Calculated properties

## ligand exchange Ta(N(CH₃)₂)5 + Si₂H₆ → TaH(N(CH₃)₂)4 + CH₃N(CH₃)SiH₂SiH₃ in the gas phase
ωB97M-V//ωB97X-D3(BJ) results
remark: not checked against measurements
molar reaction enthalpy Δ_rH at T = 298 K: 24.3 kJ/mol
Gibbs free energy of reaction at 100 °C and 1 bar: 5.9 kJ/mol
Gibbs free energy of reaction at 200 °C and 1 bar: 2.0 kJ/mol
Gibbs free energy of reaction at 300 °C and 1 bar: -1.8 kJ/mol
Gibbs free energy of reaction at 400 °C and 1 bar: -5.5 kJ/mol

## the gas-phase protolysis SiH2ClN(CH3)2 + HCl → SiHCl2N(CH3)2 + H2
ωB97M-V//ωB97X-D3(BJ) results
molar reaction enthalpy Δ_rH at T = 298 K: -88.3 kJ/mol
Gibbs free energy of reaction at 100 °C and 1 bar: -81.0 kJ/mol
Gibbs free energy of reaction at 200 °C and 1 bar: -79.3 kJ/mol
Gibbs free energy of reaction at 300 °C and 1 bar: -77.8 kJ/mol
Gibbs free energy of reaction at 400 °C and 1 bar: -76.5 kJ/mol